DFT results

| crystal | space group | system | functional | remark | result |
|---|---|---|---|---|---|
| amorphous SiO2 with 4.1 OH per nm² | - | GaCl3 adsorbed, 1.45 nm² cell | transition-state theory on optB88-vdW//r2SCAN+rVV10 | not checked against measurements; one patch of a glass that a learned potential made; the slab has a lower form | kB T² d ln k_des/dT for molecular desorption at 250 °C 1.17 eV; 150 °C rate constant for desorption as the intact molecule, as log10(k/s⁻¹) 3.0; 250 °C rate constant for desorption as the intact molecule, as log10(k/s⁻¹) 5.7; 350 °C rate constant for desorption as the intact molecule, as log10(k/s⁻¹) 7.5; 450 °C rate constant for desorption as the intact molecule, as log10(k/s⁻¹) 8.8 |
| amorphous In-Ga-Zn oxide (In:Ga:Zn = 1:4:1) | - | O atom (of a hydroxyl; neighbours Ga at 1.92 Å (which has 5 O), Ga at 2.02 Å (4 O); H at 0.969 Å; 0.97 Å from the defect) at interstitial H (charge -1; as a hydroxyl; nearest metals Ga at 2.4 Å, Ga at 2.5 Å, Ga at 2.9 Å, In at 3.1 Å and Ga at 3.3 Å) | r2SCAN | such values missed their lab check; a learned potential made the glass; metals trap two of the electrons, and in HSE06 such forms are almost never as stable as charge +1 | ¹⁷O NMR quadrupolar coupling parameter C_Q -6.87 MHz; asymmetry ηQ of the quadrupole coupling tensor 0.81 |
| a-Si3N4 with 4.3 NH2/nm² and 4.3 NH/nm² | - | Si atom (bonded to 3 Cl and Si) of intact adsorbed Si2Cl6, 0.86 nm⁻² coverage | HSE06 ΔSCF on r2SCAN+rVV10 geometries | its lab check passed, but had no case like this; one small patch, and a learned potential made the glass; the surface is metastable, as it has a lower form | silicon 2p3/2 ionisation energy referred to the adsorbate-free surface's vacuum level after calibration against a single measured line 106.77 eV; Si 2p3/2 relative binding energy (substrate line set to zero) 1.50 eV |
| low-density a-InGaZnO4 model with ρ = 5.53 g·cm⁻³ | - | O atom (bonded to 3 In and 1 Zn; 3.53 Å from the defect) at an O vacancy (charge 0; the missing O was bonded to 1 Ga and 2 Zn; nearest metals Ga at 1.4 Å, Zn at 1.8 Å, Ga at 2.9 Å, Zn at 3.1 Å and Ga at 3.8 Å) | r2SCAN | such values missed their lab check; a learned potential made the glass | ¹⁷O NMR quadrupolar coupling parameter C_Q -2.22 MHz; asymmetry ηQ of the quadrupole coupling tensor 0.78 |
| Hf6PtAl2 | P-62m, no. 189 | r²SCAN geometry | r2SCAN with spin–orbit coupling + Boltzmann transport with a constant mean free path | the same calculation in r2SCAN missed its lab check; so anisotropic that a polycrystal's value can lie far from the mean | ordinary Hall coefficient R0 at 295 K in a weak field parallel to a (negative for electron-like carriers) -2.79 ×10⁻¹⁰ m³/C; 295 K low-field ordinary Hall coefficient (B along c, electrons negative, holes positive) 19.9 ×10⁻¹⁰ m³/C; orientationally averaged weak-field ordinary Hall coefficient at 295 K 4.78 ×10⁻¹⁰ m³/C |
| TiSi2 | Cmcm | interstitial H, most stable site, H next to 2 Si and 2 Ti | r2SCAN | - | minimum H-Si distance 1.74 Å; minimum H-Ti distance 1.90 Å; d(H–nearest ideal Si site) 1.60 Å |
| adsorbed RuO4 on a hydroxylated wurtzite ZnO(10-10) slab with 3.0 terminal OH, 3.0 bridging OH and 3.0 H2O per square nanometre | - | associative (non-dissociative) adsorption at 0.75 nm⁻² | r2SCAN+rVV10 | - | Q_Bader(adsorbate), net -0.08 e; vacuum level shift upon adsorption 0.10 eV |
| In adatom on a free-standing 1T-PtSe2 monolayer with a nearest-neighbour Se divacancy across the layer, one vacancy in the top and one in the bottom face | - | - | RPBE on r2SCAN+rVV10 geometries | not checked against measurements; may not be converged; a trap on the path costs more to leave; leaving the opening costs more | out-of-plane migration barrier through the layer from the landing site 1.12 eV |